[LDA] trigonal TiNiCuAl (P-3m1, no. 164): density of electronic states g(E) within roughly 0.2 eV on either side of the Fermi level = 0.556 states/eV per atom